{"compound": "K2PO3F", "space_group": "Pnma", "method": "HSE06", "theoretical widest band gap in the vicinity of the Fermi level [eV]": 6.444, "theoretical gap between the highest occupied and lowest unoccupied levels [eV]": 6.444}
{"compound": "hexagonal close-packed Ru", "system": "substitutional Au impurity, 6.25% Au", "method": "GGA-PBEsol", "electronic DOS in a window of about ±0.4 eV centered on the Fermi energy [states/eV per atom]": 0.890}
{"compound": "GaInS₃", "space_group": "Cc, #9", "system": "(010) surface plane, 6.7 Å film", "method": "rSCAN", "remark": "doubtful: it includes the strain energy of another functional's geometry", "E_surf [J m-2]": 0.46}
{"compound": "Hf₂ReZn", "space_group": "Fm3̄m, #225", "system": "(110) surface plane, 9.2 Å film", "method": "GGA-PBEsol", "mean nearest-neighbor separation [Å]": 2.736, "extent of the slab's atomic coordinates along the surface normal [Å]": 6.900, "shortest interatomic contact [Å]": 2.636}
{"compound": "WZ InP", "system": "(101̄0) surface plane, 7.2 Å film", "method": "r²SCAN", "ionization energy [eV]": 5.38, "experiment": "InP (phase not stated): ionisation energy 5.69 eV (photothreshold)"}
{"compound": "ordered In₀.₂₅Al₀.₇₅N", "space_group": "P3m1, #156", "system": "Al-site Ge (site 1 of 3), 1 in 12", "method": "GGA-PBEsol", "lattice constant a [Å]": 3.204, "cell parameter along the c axis [Å]": 10.55, "mean distance between the dopant and its 4 nearest neighbours [Å]": 1.913, "relative change in mean atomic volume [%]": 0.743}
{"compound": "SSeW", "space_group": "R3m, #160", "system": "two-dimensional crystal, 1 layer", "method": "GGA-PBE", "remark": "doubtful", "ionization energy [eV]": 4.99}
{"compound": "ordered Sr₀.₅Ca₀.₅TiO₃", "space_group": "I4̄2m, #121", "system": "(100) surface plane, 8.2 Å film", "method": "r²SCAN", "theoretical lowest direct bandgap [eV]": 2.854}
{"compound": "ordered Rb₀.₅K₀.₅Cl", "space_group": "P4/mmm, #123", "system": "(110) surface plane, 16.4 Å film", "method": "HSE06@PBE", "theoretical bandgap [eV]": 6.02}
{"compound": "Ga₂In₄SSe₅", "space_group": "Cm, #8", "system": "two-dimensional crystal, 1 layer", "method": "PBE+D3(BJ)", "remark": "doubtful", "CBM depth below vacuum [eV]": 4.28}
{"compound": "rhombohedral FLaO", "method": "PBE+D3", "theoretical widest band gap in the vicinity of the Fermi level [eV]": 4.311, "theoretical gap between the highest occupied and lowest unoccupied levels [eV]": 4.311}
{"compound": "ordered PbS₀.₅Se₀.₅", "space_group": "R3̄m, #166", "system": "(112̄0) surface plane, 8.5 Å film", "method": "GGA-PBE", "ionization energy [eV]": 4.56}
{"compound": "N₃Nb₂Ta", "space_group": "P6̄m2, #187", "system": "(112̄0) surface plane, 8.8 Å film", "method": "r²SCAN", "E_surf [J m-2]": 3.29}
{"compound": "Cs₂O₈SeTe", "space_group": "I4̄m2, #119", "method": "GGA-PBEsol", "mass density [g/cc]": 3.990, "mean nearest-neighbor separation [Å]": 1.968, "lattice constant a [Å]": 5.822, "cell parameter along the c axis [Å]": 14.75, "average distance between Se and its 4 nearest neighbours [Å]": 1.659, "average distance between Te and its 4 nearest neighbours [Å]": 1.837}
{"compound": "ordered Hg₀.₅Zn₀.₅S", "space_group": "P3m1, #156", "method": "GGA-PBEsol", "average volume per atom [Å³/atom]": 22.2}
{"compound": "Ga₂GeO₇Si", "space_group": "Cm, #8", "method": "rSCAN", "remark": "doubtful", "directionally averaged hole effective mass (harmonic mean) [m_e]": 2.118}
{"compound": "ordered In₀.₅Al₀.₅P₀.₅As₀.₅", "space_group": "R3m, #160", "system": "(112̄0) surface plane, 6.1 Å film", "method": "GGA-PBEsol", "theoretical lowest direct bandgap [eV]": 0.608}
{"compound": "CdPbTe₂", "space_group": "R3̄m, #166", "system": "neutral Pb self-interstitial, 28-atom cell, from the pure elements", "method": "r²SCAN", "defect formation enthalpy ΔH_f [eV]": 1.64}
{"compound": "GeRu", "space_group": "Pm3̄m, #221", "system": "(110) surface plane, 4.3 Å film", "method": "PET-OMat-S (machine-learned potential)", "E_surf [J m-2]": 1.34}
{"compound": "ordered Cd₀.₅Hg₀.₅S", "space_group": "Pca2₁, #29", "system": "(100) surface plane, 7.2 Å film", "method": "HSE06@PBE", "theoretical bandgap [eV]": 2.16}
{"compound": "beta-Co", "system": "substitutional Mn impurity, 1 in 27", "method": "GGA-PBEsol", "lattice constant a [Å]": 3.472, "mean distance between the dopant and its 12 nearest neighbours [Å]": 2.483, "relative change in mean atomic volume [%]": 0.814}
{"compound": "CGeSi₂", "space_group": "P3m1, #156", "system": "neutral Si vacancy (site 1 of 6), 36-atom cell", "method": "GGA-PBEsol", "electronic DOS in a window of about ±0.4 eV centered on the Fermi energy [states/eV per atom]": 0.166}
{"compound": "half-Heusler GePtTi", "system": "(110) surface plane, 12.5 Å film", "method": "optB88-vdW", "remark": "doubtful: the gap is so narrow that the bands may be crossed or inverted", "theoretical bandgap [eV]": 0.14}
{"compound": "Ag", "space_group": "R3̄m, #166", "system": "(112̄0) surface plane, 7.2 Å film", "method": "SCC-DFTB (tight binding)", "E_surf [J m-2]": 1.24, "experiment": "Ag (Fm-3m): mean surface energy 1.14 J/m² (crystal-vapour)"}
{"compound": "ordered Bi₂Te₀.₅S₁.₅Se", "space_group": "P2/m, #10", "method": "optB88-vdW", "average volume per atom [Å³/atom]": 29.1}
{"compound": "ScBiSb2Te6", "space_group": "Pm", "method": "HSE06", "theoretical bandgap [eV]": 0.78}
{"compound": "ordered CoGa₀.₅Al₀.₅", "space_group": "P4/mmm, #123", "method": "MACE-MPA-0 (machine-learned potential)", "ΔH_f [eV/atom]": -0.45}
{"compound": "CdCsGdTe₃", "space_group": "Cmcm, #63", "method": "r²SCAN", "maximum spin magnetic moment on a single atom [μ_B]": 7.017}
{"compound": "N₂TaW", "space_group": "P6̄m2, #187", "system": "(112̄0) surface plane, 5.8 Å film", "method": "GGA-PBE", "electronic DOS in a window of about ±0.2 eV centered on the Fermi energy [states/eV per atom]": 0.605}
{"compound": "GeIPSn", "space_group": "Pmn2₁, #31", "method": "rev-vdW-DF2", "remark": "without LO-TO splitting", "highest-frequency Γ mode without LO–TO splitting [cm⁻¹]": 337}
{"compound": "CoNiSi₄", "space_group": "R3̄m, #166", "system": "neutral Co antisite on the Si site (4-fold site), 24-atom cell", "method": "LDA", "electronic DOS in a window of about ±0.4 eV centered on the Fermi energy [states/eV per atom]": 0.402, "degree of spin polarisation around E_F [%]": -8.79, "total magnetic moment per cell [μ_B]": 1.411, "maximum spin magnetic moment on a single atom [μ_B]": 0.962}
{"compound": "alpha-Al₂O₃", "system": "(0001) surface plane, 4.4 Å film", "method": "PBE0@PBE", "theoretical lowest direct bandgap [eV]": 5.792, "experiment": "bulk Al2O3 (α, R-3c): band gap 8.8 eV (300 K)"}